DFT results

* Mg4AgAu3 [R-3m, rhombohedral]: DFT (r2SCAN) (remark: metallic, and in good metals electrons carry most of the heat) ratio of bulk to shear moduli (K/G) 2.64, compressional wave velocity 3.71 km s⁻¹, speed of sound (transverse waves) 1.86 km s⁻¹, Debye velocity 2.09 km s⁻¹, θD 239 K, minimum lattice thermal conductivity 0.61 W/m-K
* FeAl6Si2 [P-62m]: DFT (r2SCAN) principal EFG component Vzz at the Fe site 7.79 ×10²¹ V/m², quadrupole asymmetry parameter for iron 0.03, principal EFG component Vzz at the Si site 1.43 ×10²¹ V/m², quadrupole asymmetry parameter for silicon 0.02
* V2CTe2 [P-3m1]: r2SCAN+rVV10 mean V Bader volume 9.1 Å³, mean C Bader volume 12.2 Å³, mean Te Bader volume 28.3 Å³
* Sr2MgReO6 [C2/m, monoclinic]: DFT (r2SCAN) resistivity–mean free path product along the worst axis 44.3 ×10⁻¹⁶ Ω m², transport spin polarization 100 %
* Mo2Ni6Rh [C2/m, monoclinic]: DFT (r2SCAN) real relative permittivity (n² − k²) at 633 nm 0.05, imaginary relative permittivity (2nk) at 633 nm 53
* VCr2Ni9 [P4/mmm, tetragonal]: r2SCAN + spin-orbit coupling anisotropy constant K -0.091 MJ/m³, magneto-crystalline anisotropy energy E_MCA -0.037 meV per magnetic atom, μ₀M_spin 0.48 T
* Y3GeN2 [P6_3/mmc, hexagonal]: DFT (r2SCAN) interband contribution to ε2 at 3 eV 6.4, interband contribution to ε2 at 5 eV 5.8
* C15H10Cl3NO2 [P-1, triclinic]: r2SCAN+rVV10 E above hull 282 meV atom⁻¹, atomisation energy per atom 5.12 eV atom⁻¹, theoretical density 1.67 g/cm3
* Y3Ni2Ge4 [C2/m, monoclinic]: DFT (r2SCAN) elastic tensor component C46 -2.5 GPa
* C4H16Cl2CuN4O8 [P-1, triclinic]: r2SCAN+rVV10 μ_Cu 0.63 Bohr magnetons
* CaPt4Bi [F-43m]: DFT (r2SCAN) interband contribution to ε2 at 3 eV 15, interband contribution to ε2 at 5 eV 8.2
* MgCu3P2 [C2/m, monoclinic]: DFT (r2SCAN) ratio of absorption cross-section to particle volume for a small sphere suspended in water at wavelengths of 400 to 700 nm 10 μm²/μm³, ratio of absorption cross-section to particle volume for a small sphere suspended in water at wavelengths of 700 to 1350 nm 6.1 μm²/μm³
* Ti4C2SeS [P-6m2, hexagonal]: DFT (r2SCAN) (remark: metallic, and in good metals electrons carry most of the heat) κel at 300 K from the Wiedemann–Franz relation 36 W/m-K, ratio of bulk to shear moduli (K/G) 1.35, compressional wave velocity 8.26 km s⁻¹, speed of sound (transverse waves) 5.04 km s⁻¹, Debye velocity 5.57 km s⁻¹, θD 706 K, minimum lattice thermal conductivity 1.9 W/m-K
* BaCu5AuP2 [P4/mmm, tetragonal]: DFT (r2SCAN) plasma frequency 4.19 eV, vF,rms 7.21 ×10⁵ m/s, product of electrical resistivity ρ and carrier mean free path λ 21.3 ×10⁻¹⁶ Ω m², ωp,min 3.61 eV, largest intraband plasma frequency 4.45 eV, figure of merit ρλ along the optimal transport axis 19.1 ×10⁻¹⁶ Ω m²
* CaMnCmTiO6 [Pc, monoclinic]: r2SCAN+U NN Mn–O separation 1.90 angstrom, NN Ti–O separation 1.93 angstrom, nearest-neighbour distance d(Cm–O) 2.34 angstrom, NN Ca–O separation 2.35 angstrom
* barium bismuth tantalate [I4/mmm, tetragonal]: r2SCAN shifted to the HSE06 gap + spin-orbit coupling long-wavelength index of refraction 2.30, optical dielectric constant 5.29, refractive index at 589 nm 2.38, birefringence in the long-wavelength limit 0.068, birefringence Δn at 589 nm 0.075, νd 21
* (SCl3)(AsF6) [P212121]: r2SCAN+rVV10 mean As Bader volume 5.0 Å³, mean S Bader volume 14.0 Å³, mean Cl Bader volume 27.2 Å³, mean F Bader volume 15.2 Å³
* Cs2Tl2IrO4 [C2/m, monoclinic]: DFT (r2SCAN) average iridium spin moment with its induced spin polarisation included 2.91 Bohr magnetons
* Mg2NbRh3 [P-3m1, trigonal]: DFT (r2SCAN) bulk modulus K 170 GPa
* Ca3MgNp2N6 [C2/m, monoclinic]: DFT (r2SCAN) magnitude of the Np spin magnetic moment with spin-orbit coupling 1.61 Bohr magnetons, total spin magnetization with SOC 3.73 μB per formula unit
* RbHo(SO4)2 [P-3, trigonal]: DFT (r2SCAN) (remark: 4f levels left out) theoretical minimum direct band gap 6.51 eV
* Sc4AgAu2Ga [R-3m]: DFT (r2SCAN) NN Sc–Au separation 2.91 angstrom, NN Sc–Ga separation 2.91 angstrom, NN Sc–Ag separation 2.94 angstrom
* KYO2 [P6_3/mmc, hexagonal]: DFT (r2SCAN) NN Y–O separation 2.30 angstrom, NN K–O separation 2.79 angstrom
* La17Al4V9N33 [F-43m, cubic]: DFT (r2SCAN) NN V–N separation 1.73 angstrom, NN Al–N separation 1.88 angstrom, NN La–N separation 2.56 angstrom